Simulation summary

BaHfP2 [R-3m] by HSE (remark: doubtful: it includes the strain energy of another functional's geometry) → formation energy -1.26 eV/atom
Nb3TaTi2 [Cmmm] by RPA@r2SCAN → formation energy 0.07 eV/atom
Na2HgSiSe4 [I-42m] by HSE → formation energy -0.77 eV/atom
TiNbGaAl [Pmmm] by MACE-MPA-0 (machine-learned potential) → formation energy -0.40 eV/atom
LiBaTlSb2 [I-4m2] by PET-OMat-S (machine-learned potential) → formation energy -0.56 eV/atom
Bi2RuLiO6 [R3] by SevenNet-l3i5 (machine-learned potential) (remark: not the ground state) → formation energy -1.24 eV/atom
Sn2ZnCa3 [P4/mmm] by optB86b-vdW (remark: doubtful: it includes the strain energy of another functional's geometry) → formation energy -0.57 eV/atom
In2AlBP4 [Amm2] by PET-OMAD-S (machine-learned potential) → formation energy -0.13 eV/atom
SiGe [Pmma] by r²SCAN → formation energy 0.01 eV/atom
RhAl3 [Pm-3n] by LAK (remark: doubtful: it includes the strain energy of another functional's geometry) → formation energy -0.62 eV/atom
AsSeBr [R3m] by PET-OMat-S+D3(BJ) (machine-learned potential) → formation energy -0.40 eV/atom
TaV2W3 [Amm2] by PET-OMAD-S (machine-learned potential) → formation energy -0.05 eV/atom
AgNi2Sn [P4/mmm] by PET-OMat-S (machine-learned potential) → formation energy -0.02 eV/atom
RhIr6Ti [Fm-3m] by PET-OMat-S (machine-learned potential) → formation energy -0.37 eV/atom
Cu2CaO3 [Cmmm] by HSE → formation energy -1.27 eV/atom
Zn2HgTe3 [C222_1] by GGA-PBEsol → formation energy -0.31 eV/atom
Zr2Sc8CdMg [I4/mmm] by PET-MAD-S 1.6 (machine-learned potential) → formation energy -0.02 eV/atom
AlAg2Pd2 [I4/mmm] by WC → formation energy -0.50 eV/atom
BiInTe2 [R3m] by RPA@r2SCAN → formation energy -0.23 eV/atom
Ta4Ti4SeS3 [I4mm] by r2SCAN+D3(BJ) → formation energy -1.04 eV/atom
SnCdAg2S4 [I-42m] by LAK (remark: doubtful: it includes the strain energy of another functional's geometry) → formation energy -0.57 eV/atom; vs observed: SnCdAg2S4 (phase not stated): formation enthalpy -383.3 kJ/mol (298 K)
InNb4C2O [P-6m2] by r²SCAN → formation energy -0.93 eV/atom
Ag2W3Ta [Cmmm] by GGA-PBEsol → formation energy 0.32 eV/atom
Zn3STe2 [P-3m1] by GGA-PBEsol → formation energy -0.24 eV/atom